Zr3Si2 (P4/mbm): theory against experiment

Formation energy
- calculated, DFT (LDA): -0.96 eV/atom
- calculated, SG4: -1.014 eV/atom
- calculated, DFT-r2SCAN: -0.928 eV/atom
- calculated, revTPSS: -1.005 eV/atom
- calculated, rev-vdW-DF2: -0.9 eV/atom
- calculated, r²SCAN+rVV10: -0.947 eV/atom
- calculated, PET-OMat-S (machine-learned potential): -0.888 eV/atom
- calculated, DFT-PBEsol: -0.961 eV/atom
- calculated, DFT-PBE: -0.903 eV/atom
- calculated, PET-OMAD-S (machine-learned potential): -0.958 eV/atom
- experiment: -92 kcal/mol, or -0.798 eV/atom (formation enthalpy, tetragonal)

Lattice constant c
- calculated, DFT-PBE: 3.696 Å
- calculated, DFT-r2SCAN: 3.707 Å
- experiment: 3.714 Å (U3Si2 type)

Density
- calculated, DFT-PBE: 5.85 g/cm³
- calculated, DFT-PBEsol: 6.02 g/cm³
- calculated, rev-vdW-DF2: 5.91 g/cm³
- calculated, revTPSS: 5.97 g/cm³
- calculated, r²SCAN+rVV10: 5.89 g/cm³
- calculated, DFT (LDA): 6.15 g/cm³
- calculated, DFT-r2SCAN: 5.85 g/cm³
- experiment: 5.86 g/cm³ (D5_a tetragonal)